Computed values

crystal  symmetry  case  method  result
Fe₇Ni  Cmmm  +3.6% biaxial strain in the (001) plane  PET-OMat-S (machine-learned potential)  strain energy Es 23.16 meV/atom; avg. in-plane stress (+ = tension) 8.550 GPa
calcite-type indium borate  R3̄c  -2% uniaxial strain along [1-100]  PET-OMat-S (machine-learned potential)  strain energy Es 2.895 meV/atom; longitudinal stress in uniaxial tension (+) or compression (−) -4.160 GPa